Simulation summary

Experimentally, AgInSe2 (I-42d) has a formation enthalpy of -241.8 kJ/mol, or -0.6265 eV/atom. r2SCAN+rVV10 predicts that rhombohedral AgInSe2 in R-3m, rhombohedral has an E_form of -0.48 eV per atom.
r2SCAN+rVV10 predicts that CoGa2VTe6 in P-3m1 has an E_form of -0.33 eV per atom.
r2SCAN+U predicts that InTiIrO5 in P212121 has an E_form of -2.03 eV per atom.
DFT (r2SCAN) gives LiCaSbS in P4/nmm an E_form of -1.31 eV per atom.